Simulation summary

| Compound | Space group | Case | Functional | Remark | Result |
|---|---|---|---|---|---|
| Ti2NbCo4Ge4 | Immm | - | r2SCAN meta-GGA | - | mean interatomic distance between niobium and its 6 nearest neighbouring atoms 2.692 angstrom |
| Ti3GaN | P4/mbm | - | PET-OMat-S (machine-learned potential) | - | elastic constant C44 38.50 GPa; Poisson's ratio from the Hill-averaged bulk and shear moduli 0.331; polycrystalline P-wave velocity 6.581 km s⁻¹; transverse elastic wave velocity in the polycrystal 3.305 km s⁻¹; Debye temperature (elastic) 459.4 K |
| SrFeRuO6 | P312 | - | r2SCAN0 | - | calculated E_g 2.83 eV |
| NiSe2 | P-3m1 | ultrathin sheet, 3 layers | TASK | - | workfunction 5.05 eV |
| Ni2GaP | - | film with its surfaces parallel to the (010) planes, about 8 Å thick (on the ordered crystal's own axes), with As for the outermost P | HSE06 hybrid DFT | - | workfunction 4.86 eV |
| Sb6S2Te7 | C2/m | iodine-for-tellurium substitution (site 2 of 4), 1 in 21 | r2SCAN meta-GGA | doubtful: the cells may differ in a second way, such as a distortion that only some of them made, so their differences needn't come from the stated change | ΔE_sub -0.03 eV |
| L12 NbRu3 | - | scandium-for-ruthenium substitution, 1 in 24 | r2SCAN meta-GGA | - | density of electronic states g(E) within roughly 0.4 eV on either side of the Fermi level 1.052 states/eV per atom |
| ThTlAuS3 | Cmcm | - | HSE06 hybrid DFT | - | calculated E_g 2.30 eV |
| spinel ZnGa2O4 | Fd-3m | Hf substituting for Ga, 1 in 8 | r2SCAN+D3(BJ) | - | ΔE_sub -1.66 eV |
| Cs4SSe | R-3m | neutral cesium vacancy defect (10-fold site), 24-atom cell, from the pure elements | r2SCAN meta-GGA | - | formation energy E_f 2.70 eV |
| BaGe7P12 | R-3 | - | PET-OMat-S (machine-learned potential) | - | ΔE_f -0.17 eV atom⁻¹ |
| BaAgF6 | C2/m | (010) facet, 7.7 Å film | r2SCAN meta-GGA | - | surface energy γ 0.22 J m-2 |